Ca2Ni2Sn [Immm, no. 71] by r2SCAN => occupation n_3d per Ni atom 9.0, band center ε_3d − EF of occupied Ni states -1.45 eV, occupation n_5s per Sn atom 1.6, band center ε_5s − EF of occupied Sn states -7.69 eV, occupation n_5p per Sn atom 3.7, band center ε_5p − EF of occupied Sn states -2.59 eV
Y2ScZrAs4 [P2/m, no. 10] by r2SCAN => occupation n_4p per As atom 4.0, band center ε_4p − EF of occupied As states -3.19 eV
MgIr6Al5 [Immm, no. 71], Mössbauer hyperfine parameters of 193Ir by r2SCAN => mean isomer shift δ with respect to metallic iridium -0.44 mm/s
C10H6Cl2N2S2 [P-1, no. 2] by r2SCAN+rVV10 => G-modulus 6.4 GPa, E 16.6 GPa, Poisson ratio 0.30, density 1.79 g/cm3, bulk modulus of elasticity 12.5 GPa, universal anisotropy index (5G_V/GR + KV/KR − 6) 2.4
MoO(P2O7) [P2_1/c, no. 14] by r2SCAN shifted to the HSE06 gap => n at 589 nm along the indicatrix axis 35° from the crystallographic c axis 1.82, RI at 589 nm (along b) 1.93, n (λ = 589 nm, E at 15° to a) 1.99
Mg14FeSn [P-6m2, no. 187], Mössbauer hyperfine parameters of 119Sn by r2SCAN => Sn isomer shift relative to CaSnO3 or SnO2 2.20 mm/s, Sn Mössbauer ΔEQ 0.02 mm/s
Cu2RhSe2S [C2/m, no. 12] by r2SCAN => plasma frequency ωp 2.00 eV, rms band velocity at the Fermi level 2.42 ×10⁵ m/s, λ × ρ0 31.8 ×10⁻¹⁶ Ω m², minimum plasma energy ħω_p 1.05 eV, ωp,max 2.94 eV, figure of merit ρλ along the optimal transport axis 15.0 ×10⁻¹⁶ Ω m²
PdSe2O5 [C2/c, no. 15] by r2SCAN+rVV10 shifted to the HSE06 gap => n (λ = 589 nm, E at 7° to a) 2.10, RI at 589 nm (along b) 2.13, 589 nm index of refraction with vibration direction nearly normal to (001) 2.14
MoFe4Al3 [P4/mmm, no. 123] by r2SCAN => plasma frequency ωp 2.59 eV, rms band velocity at the Fermi level 2.41 ×10⁵ m/s, λ × ρ0 19.6 ×10⁻¹⁶ Ω m², minimum plasma energy ħω_p 2.20 eV, ωp,max 2.77 eV, figure of merit ρλ along the optimal transport axis 18.1 ×10⁻¹⁶ Ω m²
ZrCoP [Pnma, no. 62] by r2SCAN => Co quadrupolar coupling constant CQ (absolute value) 19.8 MHz, position of the highest-frequency peak in the cobalt NQR spectrum 4.21 MHz, Vzz at the P nucleus 3.37 ×10²¹ V/m², EFG asymmetry parameter η at the P site 0.02
CsRbPdSe2 [Imm2] by r2SCAN+rVV10 shifted to the HSE06 gap => long-wavelength refractive index 2.38, ion-clamped dielectric constant 5.68, real part of the complex refractive index at 589 nm 2.66, long-wavelength Δn 0.672, birefringence Δn at 589 nm 1.037, E_onset (direct absorption, α = 1/μm) 2.56 eV
Ca2Rh3PdGe4 [P-4m2, no. 115] by r2SCAN => ρ × λ (worst axis) 25.3 ×10⁻¹⁶ Ω m²
Ta8W2Ru [C2/m, no. 12] by r2SCAN => average partial charge on tantalum by Bader partitioning 0.39 e, average partial charge on tungsten by Bader partitioning -0.85 e, average partial charge on ruthenium by Bader partitioning -1.42 e
Sc2Fe2CP2 [C2/m] by r2SCAN => d ln M/d ln V 6.06, bulk modulus of elasticity 102 GPa
Ca2InRuO6 [P2_1/c, no. 14] by r2SCAN => Vzz at the Ca nucleus -2.52 ×10²¹ V/m², EFG asymmetry parameter η at the Ca site 0.36, Ca quadrupolar coupling constant CQ (absolute value) 2.49 MHz, position of the highest-frequency peak in the calcium NQR spectrum 0.526 MHz, Vzz at the In nucleus -2.28 ×10²¹ V/m², EFG asymmetry parameter η at the In site 0.50
Hf3Fe2Zn3 [P-62m] by r2SCAN => mean Bader atomic volume of hafnium 15.0 Å3, mean Bader atomic volume of iron 16.8 Å3, mean Bader atomic volume of zinc 17.9 Å3